{"formula": "Mg3Co2H12", "sg": "P-3", "case": "no spin", "xc": "r2SCAN", "ρ [g cm⁻³]": 2.71, "atomization energy per atom [eV atom⁻¹]": 2.72}